Computed values

HSE12s run on Hf5NbPd4Al6 [Amm2] finished: volume = 18 Å³ per atom
DFT (PBEsol) run on La2Si2O7 [C2/m] finished: heat of formation = -3.2 eV atom⁻¹
DFT (PBEsol) run on Y4Ag4Se3STe4 [Cm] finished: heat of formation = -1.1 eV atom⁻¹
HSE06 hybrid DFT run on NaHf2VF11 [C2/m] finished: calculated widest DOS gap near the Fermi level E_F = 5.254 eV, calculated energy gap between occupied and unoccupied states = 4.052 eV, maximum local spin moment = 2.464 Bohr magnetons